First-principles data

| compound | case | method | remark | result |
|---|---|---|---|---|
| slab model of the orthorhombic Pca21 ZrO2 (100) surface (free-standing, 6 cation layers) | polar c axis, 2 O adsorbed as peroxide per 26 Å² cell on each surface | PBEsol on r2SCAN+rVV10 geometries | not checked against measurements; the bare film is only metastable | adsorption energy per O atom as peroxide, relative to the bare film and O2 (negative if favorable) 0.215 eV |
| a free-standing (001) film of 8 cation layers cut from polar orthorhombic (Pca21) Hf0.5Zr0.5O2 | polar axis c, Hf and Zr in alternate planes, 1×2 cell, with 1 × (O²⁻ added on the positive face and O²⁻ taken off on the negative face) per 53 Å² cell | r2SCAN+rVV10 | not checked against measurements; rough, as the bare film leaves this phase | E(film with charges on its faces) − E(bare film), per charge pair 2.793 eV |